| crystal | case | theory | remark | result |
|---|---|---|---|---|
| bare β-Si3N4(0001) | reaction SiH3* → SiH2* + H* (further dissociation; following SiH3(NiPr2) → SiH3* + NiPr2*; the grafted Si is bonded to one N of the surface), 1.50 nm² cell | HSE06-D3(BJ)//r²SCAN+rVV10 | not checked against measurements | reaction energy (E_products − E_reactants) 0.30 eV; reaction energy (to the product, at the best site found) -1.07 eV |
| otherwise H-covered 4H-SiC(0001) with bilayer steps | reaction CH3* + H* → CH2* + H2(g) (elimination from an adsorbed fragment; the group's H leaves with the other site's H) at two neighbouring atoms of a step's edge (C-CH3 and C-H), 2.62 nm² cell | RPBE//r²SCAN+rVV10 | not checked against measurements | energy change of reaction, final state = separated products 3.51 eV; pre-desorption reaction energy (to adsorbed products) 3.52 eV; desorption energy of the volatile product -0.01 eV |
| the reaction H2* → 2 H* on Al-terminated Al3Ta(110) precovered with 3.6 N(CH3)2 per nm² | 1.4 nm² cell | r²SCAN+rVV10//rev-vdW-DF2 | not checked against measurements | ΔE_rxn (species adsorbed separately) -0.72 eV |
| clean monoclinic HfO₂(1̄11) | reaction SiCl3* → SiCl2* + Cl* (further dissociation; following Si2Cl6 → SiCl3* + SiCl3*; the grafted Si is bonded to one O of the surface; SiCl3 = trichlorosilyl), 1.31 nm² cell | rev-vdW-DF2//r²SCAN+rVV10 | not checked against measurements | Δ_rE 0.11 eV; ΔE_r to the product at the lowest-energy site found -0.19 eV |
| elementary step Si₂H₆(ads) → SiH₃SiH₂(ads) + H(ads) on CsCl-structured RuSi(110) terminated by both Ru and Si, at a trimethylenemethane precoverage of 2.1 nm⁻² | 0.97 nm² cell, tmm: trimethylenemethane | r²SCAN+rVV10//rev-vdW-DF2 | not checked against measurements; an adsorbate has partly split; it may split as it lands; a bond is so stretched that an adsorbate may be little more than its pieces | ΔE_rxn (species adsorbed separately) -0.10 eV |
| surface reaction Al(CH₃CH(CH₂)CH₃)3(ads) + RuF₅(ads) → Al(CH₃CH(CH₂)CH₃)3F(ads) + RuF₄(ads) on Al/Ru-terminated RuAl(110) | - | rev-vdW-DF2 | this method puts whole depositions too far uphill | ΔE_rxn (species adsorbed separately) -0.77 eV |
| otherwise adsorbate-free InN(112̄0) surface | reaction CH3* → CH2* + H* (decomposition of an adsorbed fragment; the group's H moves to a surface N atom that is three or more bonds from its site, and its C atom bonds to a surface In atom that is two bonds from its site) at two bonded surface atoms (In-CH3 and N-H), 1.40 nm² cell | RPBE//r²SCAN+rVV10 | not checked against measurements | Δ_rE 0.90 eV; ΔE_r to the product at the lowest-energy site found -0.46 eV |
| the reaction Ni(tmeda)Cl* + AlH(CH3)2Cl* → NiH(tmeda)Cl* + Al(CH3)2Cl* on Al-terminated Ni2Al3(10-11) | tmeda: tetramethylethylenediamine | r²SCAN+rVV10//rev-vdW-DF2 | this method puts whole depositions too far uphill | ΔE_rxn (species adsorbed separately) -0.10 eV |
| amorphous La₂Si₂O₇ network | reaction La-O + CH3OH → La-OCH3 + H-O of one molecule with one La-O bond, lowest found in a search over such bonds | rev-vdW-DF2 on r²SCAN+rVV10 geometries | the same calculation in r2SCAN+rVV10 missed its lab check on reaction energies; a learned potential made the glass; the search is unsure in glasses with a metal; the attacked bond doesn't fully break | energy of the product minus that of the free molecule plus the empty glass -0.92 eV |
| clean (110) surface of Ta | reaction SiH2Cl2 → SiH2Cl* + Cl* (dissociative adsorption), 1.23 nm² cell | rev-vdW-DF2//r²SCAN+rVV10 | not checked against measurements | ΔE_rxn from the separated reactants to the product, at the most favourable site found -3.56 eV |
| amidinate-to-amidine conversion on Co(0001) (iPr-amd* + HCOOH* → HiPr-amd* + HCOO*) | HiPr-amd: N,N'-diisopropylacetamidine, iPr-amd: N,N'-diisopropylacetamidinate | r²SCAN+rVV10//rev-vdW-DF2 | not checked against measurements | ΔE_rxn (species adsorbed separately) -0.28 eV |
| reaction C2H2* → 2 CH* on Al/Cu-terminated θ-CuAl2(101) | - | optB88-vdW//rev-vdW-DF2 | not checked against measurements | ΔE_rxn (species adsorbed separately) 0.76 eV |
| reaction Si2H6* + F* → SiH3SiH2* + HF* on Si-terminated PtSi(011) (axes b < a < c) precovered with 5.1 F per nm² | 1.58 nm² cell | RPBE//rev-vdW-DF2 | not checked against measurements; it may split as it lands; the surface itself rearranges | ΔE_rxn (species adsorbed separately) 0.45 eV |
| bixbyite-structured In₂O₃ (111) surface without adsorbates | etch step *OH + *OH → *O + H2O(g) (H2O forming from OH and a neighbouring OH; once the site has reacted with 2 HBr), 1.78 nm² cell | HSE06-D3(BJ)//r²SCAN+rVV10 | not checked against measurements; other bonds change too; the initial surface may have a lower form | reaction energy (to the separated products, at the best site found) 2.14 eV |
| loss of one H atom from adsorbed CH₃CH₂OH to the Ir(111) surface, leaving CH₂CH₂OH* and H*, at a chlorine precoverage of 7.8 atoms per nm² | 1.03 nm² cell | r²SCAN+rVV10//rev-vdW-DF2 | not checked against measurements; the layer rearranges into a higher form than its reference, and a lower one may exist; the search may have missed a lower arrangement of the layer | ΔE_rxn (species adsorbed separately) 1.00 eV |
| reaction Mo((CH3)3CN)2* → Mo(CH3C(CH2)(CH3)N)((CH3)3CN)* + H* on Mo/Si-terminated tetragonal MoSi2(110) | - | rev-vdW-DF2 | this method puts whole depositions too far uphill | ΔE_rxn (species adsorbed separately) 0.31 eV |
| pristine (11̄02) facet of α-Al₂O₃ | etch step *OH + *OH → *O + H2O(g) (H2O forming from OH and a neighbouring OH; once the site has reacted with 2 HF), 1.22 nm² cell | HSE06-D3(BJ)//r²SCAN+rVV10 | not checked against measurements; other bonds change too; the initial surface may have a lower form | reaction energy (to the separated products, at the best site found) 2.17 eV |
| (110) surface of germanium with every outermost atom terminated by a single hydrogen atom | etch step (*Ge)(*GeH)GeF2 → the surface without it + GeF2(g) (GeF2 leaving; once the site has reacted with 1 HF), 1.36 nm² cell | HSE06-D3(BJ)//r²SCAN+rVV10 | not checked against measurements | reaction energy to the pre-desorption adsorbed state 0.85 eV |
| amorphous Ta₂O₅ with a surface OH concentration of 4.7 per nm² | reaction O-H* + O-Zr(NEtMe)3* → (O)2Zr(NEtMe)2* + HNEtMe (later ligand exchange; following O-H* + Zr(NEtMe)4 → O-Zr(NEtMe)3* + HNEtMe; the grafted Zr is bonded to one O and one OH of the surface), 1.27 nm² cell | RPBE//r²SCAN+rVV10 | not checked against measurements; one patch of a glass that a learned potential made | ΔE_rxn (separated products, best site found) -0.48 eV |
| reaction W((CH3)3CN)2(N(CH3)2)2* → W((CH3)3CN)2(N(CH3)2)* + N(CH3)2* on Si-terminated tetragonal WSi2(112) | - | rev-vdW-DF2 | this method puts whole depositions too far uphill | ΔE_rxn (species adsorbed separately) -1.16 eV |
| hydroxylated β-Ga₂O₃(010) surface (5.8 terminal OH nm⁻², 5.8 bridging OH nm⁻²) | reaction O-H* + O-GaCl2* → (O)2GaCl* + HCl (later ligand exchange; following O-H* + GaCl3 → O-GaCl2* + HCl; the grafted Ga is bonded to one O and two OH of the surface), 1.37 nm² cell | r²SCAN+rVV10 | not checked against measurements | energy change of reaction, final state = separated products 1.81 eV; ΔE_rxn (separated products, best site found) 1.62 eV; pre-desorption reaction energy (to adsorbed products) 1.38 eV; desorption energy of the volatile product 0.44 eV |
| the reaction SiBr2I* → SiBr2* + I* on Si-terminated Mo5Si3(110) | - | optB88-vdW//rev-vdW-DF2 | not checked against measurements | ΔE_rxn (species adsorbed separately) -1.09 eV |
| amorphous Hf₂Si₂O₅N₂ network | reaction Hf-O + NH3 → Hf-NH2 + H-O of one molecule with one Hf-O bond, lowest found in a search over such bonds | r²SCAN on r²SCAN+rVV10 geometries | the same calculation in r2SCAN+rVV10 missed its lab check on reaction energies; a learned potential made the glass; the search is unsure in glasses with a metal; the attacked bond doesn't fully break | energy of the product minus that of the free molecule plus the empty glass -1.25 eV |
| CHOH* → HCO* + H* step on a η2-CuAl(001) slab with Al/Cu termination, Miller indices referred to axes b < c < a | - | r²SCAN+rVV10//rev-vdW-DF2 | not checked against measurements | ΔE_rxn (species adsorbed separately) -0.54 eV |
| H/Ge(110) | reaction H* + H* → H2(g) (recombinative desorption) at two top atoms that face each other across a trough (Ge-H and Sn-H), 1.36 nm² cell | HSE06-D3(BJ)//r²SCAN+rVV10 | not checked against measurements | energy change of reaction, final state = separated products 1.44 eV; pre-desorption reaction energy (to adsorbed products) 1.36 eV; desorption energy of the volatile product 0.08 eV |
| mono-H-terminated Si(111), one H per top-layer Si | etch step (*Si)2Si(OH)2 + OH(g) → (*Si)Si(OH)3 + *Si• (OH• breaking the Si-Si back bond; once the site has reacted with 1 H2O), 1.15 nm² cell | rev-vdW-DF2//r²SCAN+rVV10 | not checked against measurements; its electronic state is in doubt | ΔE (separated reactants → product, best site) -2.99 eV |
| elementary step MoO₂I* + * → MoOI* + O* on Mo(111) | - | rev-vdW-DF2 | this method puts whole depositions too far uphill; a pose with a barely broken bond is lower | ΔE_rxn (species adsorbed separately) 0.10 eV |
| α-AlF3(01-12) with one added AlF3 unit | ligand transfer F* + SiI(CH3)3 → I* + SiF(CH3)3, which hands I to the added Al atom (originally bonded to 5 F), 1.92 nm² cell | HSE06-D3(BJ)//r²SCAN+rVV10 | not checked against measurements; the product has a lower form | energy change of reaction, separated reactants to products after desorption 0.81 eV; energy to desorb the gaseous product 1.47 eV |
| amorphous CaMgSi₂O₆ network | reaction Ca-O + H2 → Ca-H + H-O of one molecule with one Ca-O bond, at one 2.45 Å bond picked for a low product, with the attacked Ca bonded to 5 O, and the leaving O to 1 Si, 1 Mg and 1 Ca at angles of 98° and 137° to the bond | rev-vdW-DF2 on r²SCAN+rVV10 geometries | the same calculation in r2SCAN+rVV10 missed its lab check on reaction energies; a learned potential made the glass; other bonds change too; the search is unsure in glasses with a metal | energy of the product minus that of the free molecule plus the empty glass 0.86 eV |
| reaction H2* → 2 H* on Ni-terminated δ-Ni2Si(100) (axes b < a < c) precovered with 2.9 PF3 per nm² | 1.05 nm² cell | rev-vdW-DF2 | not checked against measurements | ΔE_rxn (species adsorbed separately) -0.03 eV |
| clean AlN(0001)-(2×2) surface with Al adatoms | reaction SiH2Cl2(g) → SiH2Cl* + Cl* (dissociative adsorption; SiH2Cl goes to the Al rest atom and Cl to the Al adatom) at an adatom and the nearest rest atom (bare Al and bare Al), 1.00 nm² cell | RPBE//r²SCAN+rVV10 | not checked against measurements | ΔE_rxn relative to the separated reactants, best site found -1.24 eV |
| amorphous Y₂O₃ network | reaction Y-O + H2 → Y-H + H-O of one molecule with one Y-O bond, at one 2.28 Å bond picked for a low product, with the attacked Y bonded to 6 O, and the leaving O to 4 Y at angles of 89°, 100° and 134° to the bond | PBE0-D3(BJ) on r²SCAN+rVV10 geometries | the same calculation in r2SCAN+rVV10 missed its lab check on reaction energies; a learned potential made the glass; other bonds change too; the search is unsure in glasses with a metal; the attacked bond doesn't fully break | energy of the product minus that of the free molecule plus the empty glass -0.27 eV |